DFT results

TaV$_{2}$Rh$_{3}$Ni$_{6}$ (C2/m, no. 12), +4.5% biaxial strain parallel to (100), zero out-of-plane strain by HSE06 → density of electronic states g(E) within roughly 0.4 eV on either side of the Fermi level 0.513 states/eV per atom, E(ε) − E(0) 80.36 meV atom⁻¹, average in-plane stress (tensile positive) 21.07 GPa
KTaO$_{2}$ (P6$_{3}$/mmc, no. 194) by r2SCAN → theoretical band gap 1.51 eV